Within r2SCAN meta-GGA, Nb2CrFe (space group No. 225) is found to have an average partial charge on niobium by Bader partitioning of 0.60 e, an average partial charge on chromium by Bader partitioning of -0.36 e and an average partial charge on iron by Bader partitioning of -0.85 e.